Calculated properties

BiAlO4 [Cmmm]
functional: DFT-r2SCAN
strongest infrared line wavenumber: 414 cm⁻¹
intensity of the strongest IR band: 1702 km/mol
summed IR intensity ΣI_IR: 5117 km/mol
highest polar longitudinal optical phonon frequency: 754 cm⁻¹

tetragonal F₇K₃Ni₂ [No. 139]
functional: r²SCAN+U and HSE06
strongest infrared line wavenumber: 448 cm⁻¹
intensity of the strongest IR band: 734 km/mol
summed IR intensity ΣI_IR: 2235 km/mol
highest polar longitudinal optical phonon frequency: 516 cm⁻¹

KSbClF3 [Pbca]
functional: DFT-r2SCAN
strongest infrared line wavenumber: 482 cm⁻¹
intensity of the strongest IR band: 232 km/mol
summed IR intensity ΣI_IR: 1414 km/mol
highest polar longitudinal optical phonon frequency: 575 cm⁻¹

orthorhombic Rb₂Se₃ [No. 36]
functional: r²SCAN+rVV10 and r²SCAN
strongest infrared line wavenumber: 236 cm⁻¹
intensity of the strongest IR band: 154 km/mol
summed IR intensity ΣI_IR: 352 km/mol
highest polar longitudinal optical phonon frequency: 252 cm⁻¹

orthorhombic Cd₂MgO₃ [No. 36]
functional: DFT-r2SCAN
strongest infrared line wavenumber: 335 cm⁻¹
intensity of the strongest IR band: 605 km/mol
summed IR intensity ΣI_IR: 3085 km/mol
highest polar longitudinal optical phonon frequency: 601 cm⁻¹

Mg2V3O8 [C2/m]
functional: r²SCAN+U and HSE06
strongest infrared line wavenumber: 228 cm⁻¹
intensity of the strongest IR band: 2509 km/mol
summed IR intensity ΣI_IR: 15168 km/mol
highest polar longitudinal optical phonon frequency: 846 cm⁻¹

Hf2N2S [Immm]
functional: DFT-r2SCAN
strongest infrared line wavenumber: 426 cm⁻¹
intensity of the strongest IR band: 3830 km/mol
summed IR intensity ΣI_IR: 8821 km/mol
highest polar longitudinal optical phonon frequency: 725 cm⁻¹

monoclinic GeKPrSe₄ [No. 4]
functional: r²SCAN+rVV10 and r²SCAN
strongest infrared line wavenumber: 303 cm⁻¹
intensity of the strongest IR band: 166 km/mol
summed IR intensity ΣI_IR: 1120 km/mol
highest polar longitudinal optical phonon frequency: 317 cm⁻¹